Relaxed structures from a DFT study of interstitial Cu at the Sb core of the 90° Shockley partial in GaSb (F-43m)

They can include metastable forms and reference structures, such as a clean host or a free molecule. Learned potentials proposed many of the starting structures, and made any amorphous part.

The defect in the dipole's cell (CuGa288Sb288, charge +1), relaxed in r2SCAN:
577
Lattice="21.2393 -21.3152 0.0118 23.7565 21.3152 -0.032 0 0 17.3492" pbc="T T T"
Sb 22.127 -18.207 0.011
Ga 24.602 -17.309 0.01
Sb 24.493 -14.653 0.007
Ga 19.497 -13.745 0.01
Ga 26.959 -13.721 0.001
Sb 11.883 -11.089 0.015
Sb 19.45 -11.084 0.008
Sb 26.922 -11.079 -0.001
Ga 21.96 -10.205 0.005
Sb 29.427 -7.567 -0.005
Sb 21.985 -7.546 0.007
Ga 24.492 -6.659 0.002
Ga 31.918 -6.711 0.016
Ga 9.305 -6.618 0.015
Ga 16.986 -6.644 -0.001
Sb 31.964 -4.058 0.011
Sb 9.215 -3.955 0.018
Sb 24.604 -3.998 0.002
Ga 4.152 -3.102 0.018
Ga 19.654 -3.107 0
Ga 27.112 -3.103 -0.008
Sb 20.005 -0.46 0.001
Ga 1.236 0.45 0.038
Sb 22.84 3.104 -0.006
Sb 38.37 3.069 -0.011
Sb 15.514 3.232 -0.001
Ga 25.358 4.016 -0.014
Ga 40.868 4.025 -0.017
Ga 17.99 4.055 0.001
Sb 33.095 6.618 0.009
Sb 18.064 6.686 0.006
Sb 25.491 6.671 -0.005
Ga 35.634 7.534 -0.02
Ga 20.546 7.564 -0.003
Ga 28.01 7.556 -0.007
Sb 13.125 10.181 -0.016
Sb 20.574 10.209 0.003
Sb 28.059 10.217 -0.005
Ga 15.608 11.042 0.026
Ga 23.058 11.11 -0.008
Ga 30.575 11.105 0.004
Sb 23.025 13.764 -0.009
Sb 30.556 13.773 -0.007
Ga 18.057 14.571 -0.013
Ga 25.516 14.658 -0.012
Sb 25.414 17.315 -0.017
Ga 20.41 18.183 -0.016
Sb 3.776 -0.447 0.1
Ga 8.602 0.428 0.078
Sb 15.586 13.681 0.067
Ga 34.462 -3.269 0.18
Ga 14.946 0.674 0.341
Sb 35.029 -0.687 0.67
Ga 12.658 0.661 1.339
Sb 37.645 -0.65 1.933
Sb 13.229 -3.859 2.003
Sb 11.877 3.152 2.023
Sb 30.628 -11.1 2.144
Ga 13.177 -6.547 2.093
Ga 15.858 -3.045 2.142
Sb 31.065 -0.52 2.131
Ga 26.263 0.459 2.092
Ga 42.519 0.473 2.142
Sb 26.605 3.107 2.145
Ga 29.16 3.982 2.134
Ga 7.034 4.053 2.12
Ga 14.286 4.145 2.133
Sb 36.909 6.599 2.142
Ga 9.419 7.587 2.096
Ga 24.126 18.195 2.149
Sb 18.4 -18.191 2.174
Ga 20.89 -17.291 2.18
Sb 20.76 -14.64 2.175
Sb 28.192 -14.623 2.152
Ga 15.685 -13.775 2.175
Ga 23.253 -13.756 2.173
Sb 15.661 -11.093 2.169
Sb 23.205 -11.101 2.17
Ga 33.126 -10.289 2.161
Ga 10.626 -10.157 2.188
Ga 18.187 -10.2 2.179
Ga 25.694 -10.207 2.171
Sb 33.113 -7.66 2.168
Sb 25.713 -7.555 2.17
Sb 10.637 -7.461 2.179
Sb 18.216 -7.53 2.186
Ga 20.744 -6.656 2.178
Ga 28.206 -6.682 2.162
Sb 5.459 -3.967 2.196
Sb 20.863 -3.994 2.184
Sb 28.289 -4.025 2.163
Ga 38.019 -3.269 2.17
Ga 30.784 -3.183 2.181
Ga 23.388 -3.095 2.169
Ga 7.966 -3.02 2.231
Sb 16.41 -0.431 2.243
Sb 23.717 -0.445 2.152
Ga 18.9 0.446 2.202
Sb 4.599 3.1 2.169
Sb 19.142 3.101 2.172
Sb 34.335 3.077 2.188
Ga 37.002 3.906 2.153
Ga 21.635 4.002 2.168
Sb 21.758 6.656 2.166
Sb 29.283 6.651 2.156
Sb 14.351 6.755 2.168
Ga 31.823 7.523 2.18
Ga 16.844 7.56 2.175
Ga 24.253 7.565 2.164
Sb 16.854 10.193 2.19
Sb 24.301 10.223 2.165
Sb 31.866 10.214 2.172
Ga 19.329 11.085 2.171
Ga 26.804 11.12 2.162
Sb 19.293 13.731 2.17
Sb 26.788 13.781 2.16
Ga 21.766 14.636 2.161
Ga 29.295 14.685 2.166
Sb 21.657 17.288 2.151
Sb 23.779 20.853 2.161
Ga 35.589 -6.824 2.277
Ga 5.088 0.457 2.251
Sb 35.574 -4.185 2.359
Sb 7.678 -0.358 2.415
Ga 33.507 0.424 2.478
Sb 12.669 -0.381 3.87
Ga 12.081 -2.975 4.226
Sb 41.236 -0.466 4.25
Ga 38.664 0.452 4.218
Ga 10.673 4.104 4.221
Sb 10.657 6.733 4.25
Sb 22.135 -18.202 4.349
Sb 24.487 -14.655 4.342
Sb 16.981 -14.647 4.341
Ga 19.494 -13.758 4.343
Ga 26.965 -13.768 4.336
Sb 19.453 -11.098 4.341
Sb 26.911 -11.121 4.335
Ga 29.392 -10.253 4.32
Ga 14.404 -10.151 4.329
Ga 21.961 -10.216 4.339
Sb 21.99 -7.557 4.339
Sb 29.383 -7.619 4.331
Sb 14.414 -7.46 4.302
Ga 31.883 -6.847 4.338
Ga 24.491 -6.66 4.337
Sb 31.87 -4.222 4.339
Sb 24.604 -4.003 4.333
Ga 19.619 -3.085 4.349
Ga 27.107 -3.113 4.332
Sb 27.366 -0.455 4.305
Ga 29.855 0.44 4.255
Ga 1.254 0.46 4.329
Sb 15.434 3.098 4.276
Sb 22.856 3.105 4.333
Sb 30.377 3.069 4.336
Sb 38.343 3.097 4.311
Sb 8.207 3.226 4.323
Ga 17.918 3.983 4.334
Ga 25.377 4.012 4.322
Ga 32.939 4.041 4.307
Ga 40.868 4.011 4.304
Sb 18.033 6.637 4.341
Sb 25.507 6.674 4.326
Ga 20.52 7.531 4.333
Ga 35.673 7.525 4.331
Ga 13.128 7.597 4.335
Ga 28.026 7.571 4.323
Sb 13.119 10.221 4.341
Sb 20.559 10.183 4.333
Sb 28.084 10.241 4.325
Ga 23.043 11.093 4.333
Ga 30.606 11.15 4.335
Sb 23.012 13.749 4.33
Sb 30.621 13.836 4.327
Ga 18.057 14.59 4.348
Ga 25.501 14.643 4.326
Sb 25.389 17.298 4.319
Ga 20.417 18.198 4.316
Ga 24.611 -17.304 4.35
Sb 11.888 -11.094 4.353
Ga 16.962 -6.605 4.353
Ga 9.389 -6.497 4.357
Sb 39.225 -4.077 4.364
Sb 17.046 -3.934 4.363
Sb 9.415 -3.788 4.359
Ga 4.117 -3.116 4.351
Sb 3.76 -0.457 4.352
Sb 19.984 -0.439 4.423
Ga 15.152 0.427 4.391
Ga 22.531 0.454 4.361
Sb 33.103 6.676 4.404
Ga 15.618 11.031 4.367
Sb 15.604 13.66 4.41
Ga 34.29 -3.306 4.514
Cu 33.86 1.777 4.471
Ga 8.791 0.66 4.689
Sb 33.762 -0.699 5.233
Ga 11.073 0.649 5.693
Sb 31.088 -0.669 6.309
Ga 42.5 0.456 6.425
Sb 11.819 3.138 6.37
Ga 9.431 7.572 6.439
Sb 18.37 -18.204 6.514
Ga 20.869 -17.307 6.517
Sb 20.746 -14.651 6.517
Sb 28.191 -14.614 6.52
Ga 23.243 -13.769 6.514
Ga 15.717 -13.74 6.51
Sb 15.679 -11.071 6.494
Sb 23.193 -11.113 6.512
Sb 30.633 -11.105 6.486
Ga 33.119 -10.255 6.521
Ga 10.625 -10.163 6.524
Ga 18.202 -10.196 6.507
Ga 25.682 -10.224 6.502
Sb 25.694 -7.575 6.507
Sb 33.11 -7.626 6.533
Sb 10.636 -7.469 6.522
Sb 18.232 -7.534 6.503
Ga 20.756 -6.658 6.506
Ga 28.187 -6.72 6.504
Ga 13.172 -6.551 6.493
Sb 28.24 -4.076 6.51
Sb 5.431 -4.002 6.509
Sb 20.876 -4.001 6.502
Sb 13.217 -3.861 6.482
Ga 30.727 -3.281 6.498
Ga 37.979 -3.179 6.516
Ga 23.401 -3.102 6.504
Ga 7.926 -3.049 6.506
Sb 23.743 -0.453 6.517
Sb 37.691 -0.518 6.452
Ga 26.246 0.478 6.498
Sb 4.599 3.113 6.51
Sb 19.118 3.091 6.507
Sb 26.599 3.122 6.5
Ga 14.303 4.002 6.461
Ga 21.626 3.989 6.498
Ga 29.142 4.016 6.5
Ga 37.083 3.986 6.513
Ga 7.046 4.066 6.52
Sb 21.752 6.648 6.501
Sb 14.329 6.651 6.483
Sb 29.268 6.676 6.502
Sb 36.962 6.653 6.504
Ga 16.813 7.523 6.509
Ga 24.252 7.55 6.496
Sb 16.842 10.165 6.532
Sb 24.297 10.208 6.498
Sb 31.858 10.236 6.514
Ga 19.325 11.055 6.502
Ga 26.801 11.1 6.496
Sb 19.302 13.7 6.501
Sb 26.775 13.76 6.492
Ga 21.764 14.641 6.497
Ga 29.28 14.655 6.49
Sb 21.661 17.3 6.49
Ga 24.133 18.207 6.488
Sb 23.807 20.868 6.464
Ga 35.591 -6.791 6.576
Sb 35.568 -4.15 6.645
Ga 15.811 -3.005 6.555
Sb 7.338 -0.434 6.612
Ga 4.859 0.452 6.557
Ga 18.67 0.451 6.583
Ga 31.798 7.558 6.56
Sb 16.069 -0.347 6.739
Sb 34.577 3.005 6.671
Ga 35.294 0.444 7.091
Sb 11.072 -0.413 8.202
Sb 14.446 -7.516 8.638
Ga 11.713 -3.004 8.552
Sb 27.523 -0.46 8.607
Sb 41.4 -0.469 8.634
Ga 30.093 0.448 8.581
Ga 38.918 0.429 8.575
Sb 30.438 3.087 8.635
Ga 10.687 4.085 8.557
Sb 10.649 6.711 8.606
Ga 13.132 7.552 8.647
Sb 22.126 -18.207 8.687
Ga 24.601 -17.31 8.686
Sb 24.493 -14.654 8.682
Sb 16.982 -14.637 8.685
Ga 19.493 -13.748 8.687
Ga 26.959 -13.721 8.676
Sb 11.883 -11.097 8.693
Sb 19.448 -11.087 8.684
Sb 26.922 -11.08 8.674
Ga 14.409 -10.193 8.667
Ga 21.958 -10.207 8.681
Ga 29.413 -10.214 8.655
Sb 29.426 -7.568 8.672
Sb 21.984 -7.548 8.682
Ga 24.49 -6.66 8.679
Ga 31.917 -6.71 8.695
Ga 9.304 -6.618 8.691
Ga 16.985 -6.646 8.675
Sb 31.966 -4.057 8.7
Sb 39.218 -4.111 8.66
Sb 9.214 -3.955 8.692
Sb 17.104 -3.985 8.669
Sb 24.602 -3.999 8.68
Ga 4.151 -3.101 8.692
Ga 19.653 -3.108 8.676
Ga 27.109 -3.104 8.675
Sb 20.005 -0.461 8.677
Ga 1.234 0.45 8.711
Ga 22.515 0.457 8.66
Sb 8.27 3.106 8.657
Sb 22.845 3.104 8.671
Sb 38.365 3.059 8.683
Sb 15.514 3.233 8.673
Ga 33.026 3.901 8.734
Ga 25.366 4.014 8.672
Ga 40.861 4.02 8.666
Ga 17.99 4.055 8.675
Sb 33.1 6.595 8.689
Sb 18.063 6.688 8.679
Sb 25.492 6.67 8.672
Ga 35.632 7.523 8.667
Ga 20.546 7.565 8.671
Ga 28.011 7.554 8.678
Sb 13.125 10.18 8.657
Sb 20.573 10.21 8.676
Sb 28.059 10.216 8.671
Ga 15.606 11.048 8.696
Ga 23.058 11.11 8.667
Ga 30.575 11.104 8.687
Sb 15.582 13.687 8.737
Sb 23.024 13.764 8.665
Sb 30.555 13.771 8.669
Ga 18.058 14.565 8.662
Ga 25.515 14.658 8.662
Sb 25.412 17.315 8.656
Ga 20.411 18.18 8.661
Sb 3.775 -0.447 8.773
Ga 8.602 0.428 8.752
Ga 34.469 -3.279 8.88
Ga 14.947 0.674 9.015
Sb 35.013 -0.723 9.474
Ga 12.658 0.661 10.013
Sb 37.662 -0.673 10.629
Sb 13.228 -3.86 10.677
Sb 11.877 3.152 10.697
Sb 28.192 -14.625 10.827
Ga 23.252 -13.756 10.847
Sb 15.655 -11.105 10.844
Sb 23.205 -11.101 10.845
Sb 30.627 -11.103 10.819
Ga 33.126 -10.294 10.835
Ga 25.694 -10.206 10.846
Sb 33.115 -7.668 10.842
Sb 25.715 -7.554 10.845
Ga 28.208 -6.678 10.838
Ga 13.176 -6.548 10.768
Sb 28.298 -4.021 10.841
Ga 23.385 -3.096 10.845
Ga 15.857 -3.046 10.816
Sb 31.101 -0.502 10.809
Sb 23.714 -0.445 10.83
Ga 26.259 0.461 10.778
Ga 42.525 0.472 10.821
Sb 4.599 3.099 10.843
Sb 19.142 3.102 10.846
Sb 26.622 3.107 10.826
Ga 36.941 3.864 10.835
Ga 21.635 4.002 10.843
Ga 29.187 3.978 10.838
Ga 7.034 4.052 10.795
Ga 14.286 4.146 10.806
Sb 29.289 6.648 10.835
Sb 36.889 6.571 10.828
Sb 21.758 6.657 10.841
Sb 14.351 6.755 10.842
Ga 9.419 7.585 10.77
Ga 16.843 7.562 10.847
Ga 24.253 7.565 10.84
Sb 24.301 10.223 10.839
Sb 31.869 10.2 10.846
Ga 19.329 11.084 10.846
Ga 26.804 11.12 10.838
Sb 19.293 13.729 10.847
Sb 26.787 13.781 10.834
Ga 21.765 14.635 10.836
Ga 29.294 14.686 10.84
Sb 21.658 17.287 10.827
Ga 24.126 18.194 10.824
Sb 23.783 20.852 10.836
Sb 18.397 -18.193 10.855
Ga 20.888 -17.292 10.857
Sb 20.759 -14.64 10.851
Ga 15.665 -13.791 10.852
Ga 10.623 -10.16 10.865
Ga 18.181 -10.207 10.854
Sb 10.636 -7.464 10.852
Sb 18.213 -7.535 10.861
Ga 20.741 -6.659 10.853
Sb 5.458 -3.966 10.869
Sb 20.861 -3.996 10.86
Ga 38.02 -3.292 10.854
Ga 30.791 -3.161 10.868
Ga 7.965 -3.02 10.905
Sb 16.41 -0.431 10.918
Ga 18.9 0.447 10.877
Ga 5.088 0.456 10.925
Sb 34.287 3.01 10.944
Ga 31.835 7.504 10.872
Sb 16.853 10.195 10.86
Ga 35.592 -6.835 10.956
Sb 35.574 -4.206 11.06
Sb 7.678 -0.358 11.089
Ga 33.537 0.454 11.316
Sb 12.668 -0.38 12.544
Ga 12.081 -2.975 12.9
Sb 41.244 -0.466 12.928
Ga 29.862 0.447 12.922
Ga 38.679 0.454 12.892
Ga 10.674 4.104 12.896
Sb 10.656 6.732 12.924
Sb 22.136 -18.203 13.023
Ga 24.612 -17.305 13.025
Sb 24.487 -14.657 13.017
Sb 16.977 -14.649 13.015
Ga 19.491 -13.759 13.017
Ga 26.964 -13.77 13.01
Sb 11.884 -11.102 13.025
Sb 19.451 -11.099 13.015
Sb 26.909 -11.124 13.01
Ga 29.39 -10.257 12.994
Ga 14.398 -10.155 13.002
Ga 21.96 -10.216 13.014
Sb 21.99 -7.558 13.013
Sb 29.381 -7.625 13.005
Sb 14.412 -7.463 12.976
Ga 31.88 -6.856 13.009
Ga 24.491 -6.66 13.011
Ga 16.959 -6.607 13.027
Ga 9.389 -6.497 13.03
Sb 31.881 -4.238 13.008
Sb 39.23 -4.083 13.047
Sb 24.605 -4.003 13.007
Sb 17.045 -3.935 13.038
Sb 9.415 -3.788 13.033
Ga 4.118 -3.116 13.026
Ga 19.617 -3.085 13.024
Ga 27.107 -3.11 13.004
Sb 3.762 -0.458 13.027
Sb 27.376 -0.455 12.98
Ga 1.256 0.46 13.005
Ga 22.529 0.455 13.036
Sb 15.432 3.099 12.95
Sb 22.857 3.105 13.007
Sb 30.426 3.064 13.025
Sb 38.325 3.096 12.989
Sb 8.207 3.225 12.998
Ga 17.916 3.985 13.007
Ga 25.378 4.011 12.994
Ga 40.851 4.008 12.98
Sb 18.031 6.639 13.014
Sb 25.508 6.674 13
Ga 20.519 7.531 13.008
Ga 35.63 7.515 13.004
Ga 13.128 7.595 13.01
Ga 28.029 7.569 12.997
Sb 13.119 10.218 13.016
Sb 20.558 10.183 13.008
Sb 28.085 10.24 12.999
Ga 15.62 11.023 13.043
Ga 23.042 11.093 13.008
Ga 30.608 11.147 13.004
Sb 23.012 13.749 13.005
Sb 30.621 13.835 12.999
Ga 18.059 14.585 13.028
Ga 25.501 14.643 13
Sb 25.39 17.298 12.994
Ga 20.419 18.197 12.993
Sb 19.982 -0.439 13.099
Ga 15.152 0.428 13.066
Ga 33.044 3.908 13.114
Sb 33.091 6.601 13.073
Sb 15.609 13.649 13.087
Ga 34.291 -3.296 13.213
Ga 8.791 0.659 13.364
Sb 33.793 -0.702 13.753
Ga 11.073 0.648 14.368
Sb 31.141 -0.674 14.942
Sb 11.819 3.138 15.045
Sb 37.677 -0.505 15.115
Ga 42.507 0.458 15.099
Ga 14.302 4.002 15.136
Ga 9.43 7.57 15.114
Sb 23.811 20.869 15.141
Sb 18.372 -18.203 15.183
Ga 20.87 -17.306 15.189
Sb 20.748 -14.65 15.189
Sb 28.191 -14.615 15.195
Ga 23.244 -13.768 15.188
Ga 15.715 -13.736 15.181
Sb 15.68 -11.067 15.166
Sb 23.193 -11.112 15.186
Sb 30.632 -11.108 15.16
Ga 33.118 -10.258 15.196
Ga 10.624 -10.162 15.192
Ga 18.203 -10.194 15.181
Ga 25.683 -10.223 15.176
Sb 25.696 -7.573 15.181
Sb 33.111 -7.63 15.205
Sb 10.635 -7.468 15.195
Sb 18.232 -7.533 15.177
Ga 20.756 -6.657 15.18
Ga 28.189 -6.716 15.175
Ga 13.171 -6.551 15.166
Sb 28.248 -4.072 15.178
Sb 5.432 -4.002 15.183
Sb 20.876 -4 15.176
Sb 13.217 -3.861 15.156
Ga 30.735 -3.277 15.152
Ga 37.969 -3.173 15.187
Ga 23.401 -3.101 15.177
Ga 7.926 -3.049 15.181
Ga 15.81 -3.005 15.23
Sb 23.745 -0.453 15.191
Ga 4.859 0.452 15.233
Ga 26.249 0.479 15.166
Sb 4.6 3.113 15.184
Sb 19.116 3.092 15.18
Sb 26.601 3.122 15.172
Ga 21.624 3.989 15.17
Ga 29.145 4.012 15.151
Ga 37.051 4.001 15.193
Ga 7.046 4.065 15.194
Sb 21.751 6.649 15.175
Sb 14.329 6.651 15.158
Sb 29.273 6.674 15.175
Sb 36.958 6.666 15.168
Ga 16.814 7.52 15.186
Ga 24.252 7.55 15.168
Ga 31.807 7.557 15.201
Sb 16.843 10.162 15.209
Sb 24.298 10.209 15.172
Sb 31.858 10.235 15.184
Ga 19.325 11.053 15.18
Ga 26.801 11.101 15.168
Sb 19.303 13.698 15.18
Sb 26.775 13.761 15.166
Ga 21.765 14.641 15.173
Ga 29.281 14.655 15.162
Sb 21.664 17.299 15.166
Ga 24.135 18.207 15.163
Ga 35.597 -6.808 15.255
Sb 35.572 -4.174 15.32
Sb 7.338 -0.435 15.288
Ga 18.669 0.451 15.257
Sb 34.528 3.068 15.279
Sb 16.068 -0.346 15.414
Ga 35.249 0.501 15.598
Sb 11.073 -0.413 16.877
Ga 11.713 -3.004 17.227
Ga 30.116 0.438 17.214
Ga 38.915 0.438 17.233
Ga 10.688 4.085 17.232
Ga 14.411 -10.188 17.339
Ga 29.414 -10.213 17.328
Sb 14.447 -7.512 17.312
Sb 39.215 -4.102 17.33
Sb 17.104 -3.984 17.343
Sb 27.534 -0.461 17.272
Sb 41.396 -0.466 17.303
Ga 22.515 0.457 17.332
Sb 8.27 3.106 17.333
Sb 30.431 3.084 17.298
Ga 33.005 3.929 17.325
Sb 10.649 6.711 17.282
Ga 13.132 7.553 17.323
Sb 16.986 -14.632 17.354
